{"formula": "Ga2 Mn1 S4", "sg": "I-4", "xc": "r2SCAN", "B_0 [GPa]": 45}
{"formula": "Y3AlS6", "sg": "Cmc21", "xc": "r²SCAN+rVV10", "B_0 [GPa]": 72}
{"formula": "Gd3 O1 Sc1", "sg": "Pm-3m", "xc": "r2SCAN", "B_0 [GPa]": 63}
{"formula": "Ce1 Ge4 Mn2 O12", "sg": "P4/nbm", "xc": "r²SCAN+U", "B_0 [GPa]": 126}
{"formula": "Ge1 Sc1 Ta1", "sg": "P4/nmm", "xc": "r²SCAN+rVV10", "B_0 [GPa]": 130}
{"formula": "DyPt2Si2", "sg": "P4/nmm", "xc": "r2SCAN", "B_0 [GPa]": 170}
{"formula": "CaMg3Si4O12", "sg": "C2", "xc": "r2SCAN", "B_0 [GPa]": 104}
{"formula": "Cd1 Ga1 In1 Te4", "sg": "I-4", "xc": "r2SCAN", "B_0 [GPa]": 28}
{"formula": "Ge3 Ta5", "sg": "I4/mcm", "xc": "r2SCAN", "B_0 [GPa]": 210}
{"formula": "As2 Mn1 Sr2", "sg": "Ibam", "xc": "r²SCAN+rVV10", "B_0 [GPa]": 50}
{"formula": "Zr7ReO16", "sg": "P1", "xc": "r2SCAN", "B_0 [GPa]": 151}
{"formula": "HgCdPI", "sg": "Pmma", "xc": "r²SCAN+rVV10", "B_0 [GPa]": 31}
{"formula": "Al2 Ge2 Yb1", "sg": "P-3m1", "xc": "r2SCAN", "B_0 [GPa]": 68}
{"formula": "As2 U1", "sg": "P4/nmm", "xc": "r²SCAN+rVV10", "B_0 [GPa]": 92, "measured": "bulk modulus 101 GPa"}
{"formula": "In2 O7 V2", "sg": "C2/m", "xc": "r2SCAN", "B_0 [GPa]": 150}
{"formula": "Al6 Ge5", "sg": "R-3c", "xc": "r²SCAN+rVV10", "B_0 [GPa]": 76}
{"formula": "Ge1 Pd5 Sb1", "sg": "P4/mmm", "xc": "r²SCAN+rVV10", "B_0 [GPa]": 169}
{"formula": "Ca8 N5", "sg": "F-43m", "xc": "r²SCAN+rVV10", "B_0 [GPa]": 59}
{"formula": "Ga1 Na1 O2", "sg": "R-3m", "xc": "r2SCAN", "B_0 [GPa]": 137}
{"formula": "F4 Mg1 Pb1", "sg": "Cmc21", "xc": "r²SCAN+rVV10", "B_0 [GPa]": 74}
{"formula": "Nb2 Pt3", "sg": "Immm", "xc": "r²SCAN+rVV10", "B_0 [GPa]": 261}
{"formula": "Hf1 N2 Ti2", "sg": "Immm", "xc": "r2SCAN", "B_0 [GPa]": 213}
{"formula": "Ca1 I3 In1", "sg": "Cmcm", "xc": "r²SCAN+rVV10", "B_0 [GPa]": 20}
{"formula": "Ca1 O3 Pb1", "sg": "Pnma", "xc": "r2SCAN", "B_0 [GPa]": 130}
{"formula": "Ag3VO4", "sg": "C2/c", "xc": "r²SCAN+rVV10", "B_0 [GPa]": 79}
{"formula": "ZrTaTe4", "sg": "P-3m1", "xc": "r²SCAN+D4", "B_0 [GPa]": 27}
{"formula": "La4 Ni2 Ru1", "sg": "I-42d", "xc": "r2SCAN", "B_0 [GPa]": 51}
{"formula": "Mg4 Se5 Zn1", "sg": "Cmc21", "xc": "r²SCAN+rVV10", "B_0 [GPa]": 54}
{"formula": "Ca7 Ir16 Mg1 O48", "sg": "P-1", "xc": "r2SCAN", "B_0 [GPa]": 112}
{"formula": "Bi1 Ru1 Te1", "sg": "P21/c", "xc": "r²SCAN+rVV10", "B_0 [GPa]": 112}
{"formula": "As2 In1 Se6", "sg": "C2/c", "xc": "r2SCAN", "B_0 [GPa]": 11}
{"formula": "Al1 B4 Cr2 V1", "sg": "Pmmm", "xc": "r2SCAN", "B_0 [GPa]": 208}